DFT results

GGA-PBEsol gives MnCo(11-20) surface (No. 187) (4.9 Å thick layer) (remark: doubtful) a mean nearest-neighbour (NN) spacing of 2.352 angstrom, an extent of the slab's atomic coordinates along the surface normal of 3.814 angstrom and a min. internuclear distance of 2.318 angstrom.

GGA-PBE gives CsOs2O6 (No. 141) (remark: doubtful: the average over energy may be far from the value at the Fermi level itself, and can even change the other way) a density of states N(E) averaged over approximately EF ± 0.4 eV of 0.599 states/eV per atom.